First-principles data

When a Si dangling bond (backed by three Si) near the interface of HfO2/SiO2 on Si(001) (model 2) (0.8 Å into the Si from interface 1, the upper (001) face of Si against SiO2) is calculated with HSE06 hybrid DFT (remark: one site in one model), the spin-only total magnetic moment of the supercell, charge state 0 is 1 Bohr magnetons, the distance from the Si atom to its nearest bonded neighbour, Si, charge state 0 is 2.305 Å, the IAO charge on the silicon atom (q = 0) is -0.04 e and the maximum Hirshfeld spin moment on a single atom (Si), charge state 0 is 0.57 Bohr magnetons.

When the reaction HfCl4 → HfCl3* + Cl* at a full inhibitor layer of trichloro(propyl)silane (bound by Si(nPr)Cl3 → SiC3H7Cl* + 2 Cl*; 1.3 per nm²), less one molecule per cell, on clean (0001) surface of ruthenium (A = 1.57 nm², P = 10 Pa) is calculated with transition-state theory on r²SCAN+rVV10 (remark: not checked against measurements; an unconfirmed saddle; the inhibitors move aside, over an unknown barrier; the product can fall back, so it assumes a further step that takes 1 s; with estimated vibrations), the log10 of the net turnover frequency in s⁻¹ at 150 °C, neglecting competing reactions is -0.3, the log10 of the net turnover frequency in s⁻¹ at 250 °C, neglecting competing reactions is -0.2 and the log10 of the net turnover frequency in s⁻¹ at 350 °C, neglecting competing reactions is 0.0.